r2SCAN+rVV10 with HSE06 band edges run on P4/nmm BaHI (001)/I-42d AgAlTe2 (101) heterostructure finished: hole barrier from BaHI into AgAlTe2 = -0.955 eV, electron barrier from AgAlTe2 into BaHI = 0.576 eV
r2SCAN+rVV10 with HSE06 band edges run on Fm-3m BaSe (100)/Fm-3m KBr (100) heterostructure finished: hole barrier from BaSe into KBr = 1.94 eV, electron barrier from KBr into BaSe = -0.909 eV
r2SCAN+rVV10 with HSE06 band edges run on P63mc GaN(11-20) on I-4 Cu2ZnSnS4(100) finished: hole barrier from GaN into Cu2ZnSnS4 = -1.41 eV, electron barrier from Cu2ZnSnS4 into GaN = 0.456 eV
r2SCAN+rVV10 with HSE06 band edges run on Pm-3m KTaO3(110) on Amm2 BaTiO3(010), fit 2 finished: hole barrier from KTaO3 into BaTiO3 = -0.0975 eV, electron barrier from BaTiO3 into KTaO3 = -0.183 eV
r2SCAN+rVV10 with HSE06 band edges run on P31c Si3N4(10-10) on R-3 SbI3(01-12) finished: hole barrier from Si3N4 into SbI3 = -0.751 eV, electron barrier from SbI3 into Si3N4 = 3.20 eV
r2SCAN+rVV10 with HSE06 band edges run on Pnma BaI2 (100)/P-31m PbSb2O6 (10-12) heterostructure finished: hole barrier from BaI2 into PbSb2O6 = 1.67 eV, electron barrier from PbSb2O6 into BaI2 = 2.35 eV
r2SCAN+rVV10 with HSE06 band edges run on Fm-3m NaCl (110)/P3_121 BeF2 (01-11) heterostructure, fit 2 finished: hole barrier from NaCl into BeF2 = 3.40 eV, electron barrier from BeF2 into NaCl = -0.977 eV
r2SCAN+rVV10 with HSE06 band edges run on Fm-3m CdO (100)/Pca2_1 ZrO2 (100) heterostructure finished: hole barrier from CdO into ZrO2 = 0.919 eV, electron barrier from ZrO2 into CdO = -3.70 eV
r2SCAN+rVV10 with HSE06 band edges run on R-3c Al2O3 (01-12)/Fm-3m TbN (100) heterostructure (remark: 4f levels left out) finished: hole barrier from Al2O3 into TbN = -3.06 eV, electron barrier from TbN into Al2O3 = 4.41 eV
r2SCAN+rVV10 with HSE06 band edges run on F-43m CuI (110)/P4_2/mnm TiO2 (110) heterostructure finished: hole barrier from CuI into TiO2 = 2.33 eV, electron barrier from TiO2 into CuI = 1.51 eV
r2SCAN+rVV10 with HSE06 band edges run on Pnma SnSe(100) on Pmn21 Cu2CdSiS4(010) finished: hole barrier from SnSe into Cu2CdSiS4 = 0.862 eV, electron barrier from Cu2CdSiS4 into SnSe = -0.513 eV
r2SCAN+rVV10 with HSE06 band edges run on R-3 Te4O9 (0001)/P6_3/mmc WS2 (0001) heterostructure finished: hole barrier from Te4O9 into WS2 = -2.02 eV, electron barrier from WS2 into Te4O9 = 0.0933 eV
r2SCAN+rVV10 with HSE06 band edges run on Fm-3m NaF (100)/Fd-3m ZnAl2S4 (100) heterostructure finished: hole barrier from NaF into ZnAl2S4 = -2.77 eV, electron barrier from ZnAl2S4 into NaF = 2.66 eV
r2SCAN+rVV10 with HSE06 band edges run on P4_12_12 SiO2 (001)/F-43m AlP (100) heterostructure, fit 2 finished: hole barrier from SiO2 into AlP = -2.69 eV, electron barrier from AlP into SiO2 = 2.60 eV
r2SCAN+rVV10 with HSE06 band edges run on F-43m ZnTe (100)/Fm-3m PbSe (100) heterostructure, fit 2 finished: hole barrier from ZnTe into PbSe = 0.0217 eV, electron barrier from PbSe into ZnTe = 1.74 eV
r2SCAN+rVV10 with HSE06 band edges run on Fm-3m PbF2(110) on P63/mmc InGaO3(11-20) finished: hole barrier from PbF2 into InGaO3 = -0.163 eV, electron barrier from InGaO3 into PbF2 = 1.97 eV
r2SCAN+rVV10 with HSE06 band edges run on F-43m BAs (111)B/F-43m BeS (111)A heterostructure, fit 4 finished: hole barrier from BAs into BeS = 2.02 eV, electron barrier from BeS into BAs = -0.308 eV
r2SCAN+rVV10 with HSE06 band edges run on P42/mnm SnO2(110) on F-43m CdTe(100), fit 2 finished: hole barrier from SnO2 into CdTe = -3.11 eV, electron barrier from CdTe into SnO2 = -1.55 eV
r2SCAN+rVV10 with HSE06 band edges run on Fm-3m LiI (100)/I-42d CuInTe2 (110) heterostructure finished: hole barrier from LiI into CuInTe2 = -1.73 eV, electron barrier from CuInTe2 into LiI = 2.40 eV
r2SCAN+rVV10 with HSE06 band edges run on Pca2_1 Bi2MoO6 (100)/Cmce Bi2TeO6 (010) heterostructure, fit 2 finished: hole barrier from Bi2MoO6 into Bi2TeO6 = 0.314 eV, electron barrier from Bi2TeO6 into Bi2MoO6 = 0.394 eV
r2SCAN+rVV10 with HSE06 band edges run on P4_2/mnm ZnF2 (101)/R-3m MgB9N (0001) heterostructure finished: hole barrier from ZnF2 into MgB9N = -3.98 eV, electron barrier from MgB9N into ZnF2 = -0.176 eV
r2SCAN+rVV10 with HSE06 band edges run on Fm-3m KF (100)/P4/mmm K2PtCl4 (111) heterostructure finished: hole barrier from KF into K2PtCl4 = -2.35 eV, electron barrier from K2PtCl4 into KF = 2.98 eV
r2SCAN+rVV10 with HSE06 band edges run on Fm-3m CaTe (100)/I4/mmm Ca4P2O (001) heterostructure, fit 2 finished: hole barrier from CaTe into Ca4P2O = -0.338 eV, electron barrier from Ca4P2O into CaTe = -0.350 eV
r2SCAN+rVV10 with HSE06 band edges run on Fm-3m PbSe(100) on Fm-3m LaP(100), fit 2 finished: hole barrier from PbSe into LaP = -0.0777 eV, electron barrier from LaP into PbSe = 0.159 eV